Calculated properties

Formula & Space group & System & Method & Remark & Result \\
\hline
4H-SiC & P63mc & Sc on Si's site next to Ti on Si's site, 4H polytype, charge 0, spin 1/2, on the quasi-cubic site of Si and the quasi-cubic site of Si, about C1 symmetry, nucleus: Sc with 4 C at 2.08 to 2.17 Å, part of the defect, 2.17 Å from the atom with the most spin & PBEsol on HSE06 geometries & not checked against measurements & quadrupole coupling eQVzz/h of ⁴⁵Sc -9.24 MHz \\
HfZrO4 & Pc & Sc on Hf's site, polar orthorhombic phase, Hf and Zr in alternate (001) planes, charge +1, spin 1, about C1 symmetry, nucleus: Sc with 7 O at 2.08 to 2.25 Å, part of the defect, 2.15 Å from the atom with the most spin & DD-PBE0 on HSE06 geometries & not checked against measurements; a lower, rearranged state exists; the sign means little, as η is near 1 & quadrupole coupling eQVzz/h of ⁴⁵Sc 13.0 MHz \\
baddeleyite-type hafnium dioxide & - & F atom occupying an O lattice site adjacent to a Sc atom occupying a Hf lattice site, charge -1, spin 1/2, on the O site with 3 Hf at a mean 2.08 Å, about C1 symmetry, nucleus: Sc with 6 O at 2.05 to 2.31 Å and 1 F at 2.19 Å, part of the defect, 4.21 Å from the atom with the most spin & DFT-HSE06 & not checked against measurements & quadrupole coupling eQVzz/h of ⁴⁵Sc -19.0 MHz; field-gradient asymmetry η 0.11 \\